First-principles data

single Y atom on freestanding 1T-PtS2 monolayer with one S vacancy in the top S layer | r²SCAN+rVV10 (remark: not checked against measurements) | E_b for penetration through the sheet, from the most stable site 2.14 eV
one tungsten atom on an unsupported hexagonal BN monolayer with a 21.8° tilt boundary of five- and seven-membered rings, with N-N bonds | rev-vdW-DF2 on r²SCAN+rVV10 geometries (remark: not checked against measurements; the highest hop lies on one face, not in the crossing; assumes that the spin changes freely) | E_b for penetration through the sheet, from the most stable site 3.48 eV
single Rh atom on freestanding pristine monolayer InSe | HSE06+rVV10 on r²SCAN+rVV10 geometries (remark: not checked against measurements) | E_b for penetration through the sheet, from the most stable site 2.00 eV
single Cr atom on freestanding GaS monolayer with one S vacancy in the top S layer | RPBE on r²SCAN+rVV10 geometries (remark: not checked against measurements) | E_b for penetration through the sheet, from the most stable site 3.07 eV
one Fe atom on free-standing pristine monolayer 1H-MoTe2 | r²SCAN+rVV10 (remark: not checked against measurements; assumes that the spin changes freely) | E_b for penetration through the sheet, from the most stable site 2.69 eV
one Cr atom on free-standing graphene with a divacancy whose 4 rim atoms each carry one H | RPBE on r²SCAN+rVV10 geometries (remark: not checked against measurements; assumes that the spin changes freely; a lower state that displaces an atom of the sheet isn't counted) | E_b for penetration through the sheet, from the most stable site 0.67 eV
Y single atom on pristine 2D hexagonal bilayer SiO2, free-standing | HSE06+rVV10 on r²SCAN+rVV10 geometries (remark: not checked against measurements; the path didn't fully converge) | E_b for penetration through the sheet, from the most stable site 2.27 eV
one Al atom on free-standing monolayer GaSe with one Se vacancy in the upper face | RPBE on r²SCAN+rVV10 geometries (remark: not checked against measurements; may not be converged; a lower state that displaces an atom of the sheet isn't counted) | E_b for penetration through the sheet, from the most stable site 1.61 eV